formula	space group	case	functional	calculated band gap [eV]
TiPt2S3Se3	Cm, monoclinic	cell parameters taken from HfPt2S3Se3	HSE06+D3(BJ)	1.01